DFT results

freestanding polar orthorhombic (Pmn2_1) HfO2 (101) slab with 2 cation layers, indices referred to a 3.4 × 5.1 × 3.8 Å cell, clean surfaces, faces labeled by the as-cut polarization by LDA on r2SCAN+rVV10 geometries (remark: not checked against measurements; the film left that phase as it relaxed, and what it became depends on the search) => slab energy in excess of the bulk crystal divided by the total area of both surfaces 1.588 J m-2, energy above the bulk monoclinic (P21/c) polymorph 1396.0 meV per cation, difference in vacuum energy level, positively poled face minus negatively poled face 0.00 eV
a free-standing (111) film of 5 cation layers cut from polar orthorhombic (Pca21) ZrO2, polar axis c, at -1.5% biaxial strain, bare by PBEsol on r2SCAN+rVV10 geometries (remark: not checked against measurements; includes the effect of the field from its faces' net charge) => slab excess energy over the equally strained bulk, divided by the combined area of both faces 1.252 J m-2, energy difference ΔE relative to the undeformed monoclinic (P21/c) bulk crystal 410.8 meV per cation